Computed values

DD-PBE0 on HSE06 geometries run on gallium nitride (GaN), iridium substitutional on gallium, charge 0, spin 1, about Cs symmetry, nucleus: Ga with 4 N at 1.94 to 1.97 Å, 3.26 Å from the atom with the most spin (remark: the isotropic part lacks core polarization) finished: isotropic hyperfine parameter a(⁶⁹Ga) = 18.2 MHz, axial hyperfine coupling constant b of ⁶⁹Ga (with A∥ = a + 2b) = 1.11 MHz